{"compound": "YScAu6", "space_group": "C2/m", "method": "r2SCAN", "intraband plasma frequency [eV]": 5.34, "r.m.s. Fermi speed [×10⁵ m/s]": 6.93, "product of resistivity and mean free path [×10⁻¹⁶ Ω m²]": 12.9, "min. plasma freq. [eV]": 4.81, "highest plasma frequency ω_p in any direction [eV]": 5.70, "resistivity × MFP along the best axis [×10⁻¹⁶ Ω m²]": 11.5}
{"compound": "Gd3Rh2Cd3", "space_group": "P-62m", "method": "r2SCAN", "intraband plasma frequency [eV]": 3.38, "r.m.s. Fermi speed [×10⁵ m/s]": 4.38, "product of resistivity and mean free path [×10⁻¹⁶ Ω m²]": 21.5, "min. plasma freq. [eV]": 3.17, "highest plasma frequency ω_p in any direction [eV]": 3.77, "resistivity × MFP along the best axis [×10⁻¹⁶ Ω m²]": 16.2}
{"compound": "Nb2VPt", "space_group": "P42/mmc", "method": "r2SCAN", "intraband plasma frequency [eV]": 2.68, "r.m.s. Fermi speed [×10⁵ m/s]": 2.09, "product of resistivity and mean free path [×10⁻¹⁶ Ω m²]": 16.1, "min. plasma freq. [eV]": 2.43, "highest plasma frequency ω_p in any direction [eV]": 2.80, "resistivity × MFP along the best axis [×10⁻¹⁶ Ω m²]": 15.0}
{"compound": "monoclinic ScMgAu4", "space_group": "C2/m", "method": "r2SCAN", "intraband plasma frequency [eV]": 5.55, "r.m.s. Fermi speed [×10⁵ m/s]": 7.25, "product of resistivity and mean free path [×10⁻¹⁶ Ω m²]": 12.1, "min. plasma freq. [eV]": 5.23, "highest plasma frequency ω_p in any direction [eV]": 5.88, "resistivity × MFP along the best axis [×10⁻¹⁶ Ω m²]": 10.7}